Calculated properties

With r2SCAN+U, we obtain for rhombohedral ordered W$_{0.5}$Mo$_{0.5}$F$_3$ (No. 148) a m$_e$* (DOS) of 4.2 m0, an effective DOS N$_c$ (T = 300 K) of 2.1e+20 cm^-3, a separation between the lowest conduction band and the next one of the same spin of 0.00 eV, an energy distance to the bottom of the conduction band of opposite spin of 0.15 eV, an effective mass of holes of 8.4 m0 and a hole DOS mass m$_{dh}$ of 4.7 m0.
With r2SCAN+rVV10, we obtain for cubic U$_3$CaRb$_4$S$_{12}$ (No. 229) a m$_e$* (DOS) of 7.0 m0, an effective DOS N$_c$ (T = 300 K) of 4.7e+20 cm^-3, an energy separation between the two lowest conduction bands of 0.00 eV, an effective mass of holes of 0.61 m0, a hole DOS mass m$_{dh}$ of 3.2 m0 and an effective density of states at the valence band edge at 300 K of 1.4e+20 cm^-3.